First-principles data

Formula	Space group	Functional	Remark	Result	lab value
SnAl2Sc	I4/mmm	r²SCAN	-	mean net atomic charge of Sc from Bader analysis 1.33 e; mean net atomic charge of Al from Bader analysis -0.17 e; mean net atomic charge of Sn from Bader analysis -0.99 e	-
Tl4PoCl2	I-42d	r2SCAN+rVV10	-	DOS-weighted average of E − E_VBM over occupied Cl 3p states -3.23 eV	-
Ga2CoBr6Cl2	C2/m	r2SCAN+U+rVV10	-	hull distance 7 meV atom⁻¹; ρ 3.89 g cm⁻³	-
LiBe2PH2	P21/m	r2SCAN+SOC	-	spin-orbit-induced spin splitting in the valence band 0.00 meV; α (VB spin splitting) 0.00 eV Å; CB spin splitting 0.00 meV; CB spin-splitting coefficient α 0.00 eV Å	-
La3CTe2	C2/c	r2SCAN+rVV10	-	density of states at the Fermi level with spin-orbit coupling 0.43 per eV per atom	-
CaAu2Bi	Amm2	r²SCAN	-	reflection dip wavelength λ_dip 720 nm; reflectance at the dip 57 %	-
Ir2Ti2Mg	P4/mbm	r²SCAN	-	density of states at the Fermi level with spin-orbit coupling 0.63 per eV per atom; E_coh (SOC) 5.49 eV atom⁻¹	-
Bi2In3Mg8	Cmmm	r²SCAN	-	CIELAB lightness 83; color coordinate a* -2; CIELAB yellow-blue coordinate b* -3; CIE 1976 a,b chroma 3	-
ZnAuCa2	P2_1/m	r²SCAN	metallic, and in good metals electrons carry most of the heat	B/G ratio 2.59; longitudinal acoustic velocity 3.43 km/s; shear-wave speed cs 1.73 km/s; mean sound velocity vm 1.94 km/s; TD 196 K; minimum lattice thermal conductivity 0.44 W/(m K)	-
InAl(BO3)2	R-3	r2SCAN shifted to the HSE06 gap	-	direct absorption edge (α = 1 μm⁻¹) 6.08 eV; calculated absorption edge offset above Eg 0.08 eV; direct absorption edge (α = 10 μm⁻¹) 7.30 eV; optical absorption coefficient for vertical transitions at a wavelength of 589 nm 0.00 per μm; ideal solar cell efficiency for a 0.5 μm thick absorber with direct absorption only 0.0 %	-
VCsF5	C2/c	r2SCAN+U	-	⟨V_Bader⟩(Cs) 34.2 Å^3; ⟨V_Bader⟩(V) 6.6 Å^3; ⟨V_Bader⟩(F) 16.0 Å^3	-
PuLi2N2	P-3m1	r²SCAN	-	electron occupation of the 6d subshell per plutonium atom 1.7; normalized first moment of the occupied Pu 6d projected density of states about EF -3.57 eV; electron occupation of the 5f subshell per plutonium atom 5.0; normalized first moment of the occupied Pu 5f projected density of states about EF -1.69 eV; electron occupation of the 2p subshell per nitrogen atom 4.1; normalized first moment of the occupied N 2p projected density of states about EF -3.11 eV	-
PrAsTe	Pnma	r2SCAN+rVV10	-	electron occupation of the 5d subshell per praseodymium atom 2.1; electron occupation of the 4s subshell per arsenic atom 1.7; DOS-weighted average of E − E_VBM over occupied As 4s states -10.55 eV; electron occupation of the 4p subshell per arsenic atom 3.4; DOS-weighted average of E − E_VBM over occupied As 4p states -2.78 eV; electron occupation of the 5s subshell per tellurium atom 1.7	-
FeTi6Ge2	P-62m	r²SCAN	-	principal component of the electric field gradient at the iron site 9.55 ×10²¹ V/m²; EFG asymmetry parameter η at the Fe site 0.01; principal component of the electric field gradient at the germanium site 11.9 ×10²¹ V/m²; EFG asymmetry parameter η at the Ge site 0.00; unsigned quadrupole coupling constant (QCC) of Ge 56.2 MHz; highest-frequency Ge NQR line 9.37 MHz	-
LaAu4Al4	P42/nmc	r²SCAN	-	calculated E_gap with SO coupling 0.00 eV	-
PbFr2Cl6	Fm-3m	r2SCAN+rVV10 shifted to the HSE06 gap	-	static index of refraction (electronic only) 1.85; electronic contribution to the dielectric constant 3.43; RI at 589 nm 1.93; direct absorption edge (α = 1 μm⁻¹) 2.75 eV; calculated absorption edge offset above Eg 0.23 eV; direct absorption edge (α = 10 μm⁻¹) 3.44 eV	-
Cs4HfS4	I-42m	r2SCAN+rVV10	-	mean net atomic charge of Cs from Bader analysis 0.80 e; mean net atomic charge of Hf from Bader analysis 2.06 e; mean net atomic charge of S from Bader analysis -1.31 e	-
ZrYSb2	R-3m	r2SCAN+rVV10	-	density of states at the Fermi level with spin-orbit coupling 0.56 per eV per atom	-
TiCs2SeS2	Cmcm	r2SCAN+rVV10	-	energy offset between the first and second valence bands 0.00 eV	-
TiYGe3	P6_3/mmc	r²SCAN	-	unscreened plasma frequency 3.05 eV; r.m.s. Fermi speed 5.20 ×10⁵ m/s; product of resistivity and mean free path 30.2 ×10⁻¹⁶ Ω m²; lowest plasma frequency ωp 2.99 eV; Drude plasma energy (maximum over directions) 3.15 eV; best-axis ρλ 27.0 ×10⁻¹⁶ Ω m²	-
LiY2AlO	P4/mmm	r²SCAN	-	real part of the relative permittivity at 633 nm 1.4; imaginary relative permittivity (2nk) at 633 nm 15	-
NbTi2P	Cmcm	r²SCAN	-	⟨V_Bader⟩(Ti) 11.7 Å^3; ⟨V_Bader⟩(Nb) 19.1 Å^3; ⟨V_Bader⟩(P) 19.7 Å^3	-
HgSO4·3H2O	Cc	r2SCAN+rVV10 shifted to the HSE06 gap	-	direct absorption edge (α = 1 μm⁻¹) 5.07 eV; calculated absorption edge offset above Eg 0.61 eV; direct absorption edge (α = 10 μm⁻¹) 5.73 eV; optical absorption coefficient for vertical transitions at a wavelength of 589 nm 0.00 per μm; ideal solar cell efficiency for a 0.5 μm thick absorber with direct absorption only 0.0 %	-
AlRu5Si4	P4/mmm	r²SCAN	-	calculated E_gap 0.00 eV	-
Pt2MoTa	I4/mmm	r²SCAN	-	real part of the relative permittivity at 633 nm 0.00; imaginary relative permittivity (2nk) at 633 nm 34	-
LiSH	Pmc2_1	r²SCAN	-	formation enthalpy -0.87 eV atom⁻¹	LiSH (phase not stated): formation enthalpy = -254.4 kJ/mol
GaRuSr	P4/nmm	r²SCAN	-	mean net atomic charge of Sr from Bader analysis 1.25 e; mean net atomic charge of Ru from Bader analysis -0.90 e; mean net atomic charge of Ga from Bader analysis -0.36 e	-
PbNb2O6	R3	HSE	-	calculated Eg^dir 4.10 eV; calculated E_gap with SO coupling 4.04 eV; calculated spin-orbit-corrected direct band-gap energy 4.07 eV	-
HgKAs	P6_3/mmc	r2SCAN+rVV10	-	unscreened plasma frequency 0.72 eV; r.m.s. Fermi speed 3.99 ×10⁵ m/s; product of resistivity and mean free path 445 ×10⁻¹⁶ Ω m²; lowest plasma frequency ωp 0.14 eV; Drude plasma energy (maximum over directions) 0.88 eV; best-axis ρλ 306 ×10⁻¹⁶ Ω m²	-
W2CrCuO8	C2/c	r2SCAN+U	-	magnetic moment per atom 0.00 μ_B/atom	-
SnAgNd	P6_3mc	r²SCAN	-	single-crystal elastic constant C11 138 GPa; single-crystal elastic constant C12 61.7 GPa; single-crystal elastic constant C13 42.9 GPa; single-crystal elastic constant C33 102 GPa; single-crystal elastic constant C44 51.2 GPa	-
Ca2CoWO6	R3	r2SCAN+U shifted to the HSE06 gap	-	static index of refraction (electronic only) 2.15; electronic contribution to the dielectric constant 4.62; RI at 589 nm 2.23; double refraction at long wavelengths 0.031; birefringence Δn at 589 nm 0.034; Vd 19	-